Computed values

Task: estimate the TPSS result for a neutral missing Se atom (site 2 of 4) in GeSb₂Se₄ [#160] (28-atom host supercell, chemical potentials taken from the elemental phases) (remark: doubtful: it includes the strain energy of another functional's geometry).
Answer: defect formation energy 1.54 eV

Task: estimate the DFT-LDA result for a sheet of SnPt2S3Se3 [Cm] (1 layer).
Answer: cleaving energy 0.36 J/m²

Task: estimate the SCAN result for In substituting for Al in MoRu2Al [Fm-3m] (1 in 8).
Answer: density of states N(E) averaged over approximately E_F ± 0.4 eV 0.772 states/eV per atom

Q: What does GGA-PBE give for a two-dimensional crystal of WMoO₆ [#6] (layer count 1) (remark: doubtful: it includes the strain energy of another functional's geometry)?
A: The heat of formation is -1.99 eV/atom.

Task: estimate the B3LYP result for In substituting for Sn (6-fold site) in tin nitride [#141] (substituted fraction x = 1/12) (remark: doubtful: a missing or small moment may come from starting with too little spin, or none).
Answer: net spin magnetic moment per cell 0.002 Bohr magnetons and maximum atom-resolved spin moment 0.001 Bohr magnetons

Q: What does MACE-MPA-0 (machine-learned potential) give for a (101̄0)-oriented surface of omega-phase titanium (6.6 Å thick film)?
A: The surface energy per unit area is 2.33 J/m².
As measured, Ti (phase not stated) has a mean surface energy of 1.7 J/m² (high temperature, printed temperature unit doubtful).

Task: estimate the PET-OMat-S (machine-learned potential) result for BaSrC₄N₄S₄ [#5].
Answer: heat of formation -0.55 eV/atom

Q: What does GGA-PBEsol give for CoCuAl₂ [#31]?
A: The density of states N(E) averaged over approximately E_F ± 0.2 eV is 0.465 states/eV per atom.